surface reaction CF$_3$CO_ads → CF$_3$_ads + CO_ads on Rh(111) with an O precoverage of 6.0 × 10¹⁴ atoms/cm², 1.01 nm² surface supercell / rev-vdW-DF2 (remark: the layer rearranges into a higher form than its reference, and a lower one may exist) / C···C distance in the TS, breaking bond 2.12 Å / magnitude of the TS imaginary frequency with the slab atoms held fixed 339 cm-1 / q$_{Bader}$(ads) at the TS -0.20 e / ZPE difference between transition state and initial state -0.07 eV
CH$_2$C* dissociation into CH$_2$* and C* on Ru(10$\bar{1}$1) / rev-vdW-DF2 / C···C distance in the TS, breaking bond 1.96 Å / magnitude of the TS imaginary frequency with the slab atoms held fixed 432 cm-1 / q$_{Bader}$(ads) at the TS -0.90 e / ZPE difference between transition state and initial state -0.11 eV
the reaction CHCCHC* → CHCCH* + C* on Ir(111) / rev-vdW-DF2 / C···C distance in the TS, breaking bond 2.09 Å / magnitude of the TS imaginary frequency with the slab atoms held fixed 436 cm-1 / q$_{Bader}$(ads) at the TS -0.73 e / ZPE difference between transition state and initial state -0.10 eV
the reaction CCC* → C2* + C* on Mo(111) / rev-vdW-DF2 / C···C distance in the TS, breaking bond 1.97 Å / magnitude of the TS imaginary frequency with the slab atoms held fixed 335 cm-1 / q$_{Bader}$(ads) at the TS -2.15 e / ZPE difference between transition state and initial state -0.04 eV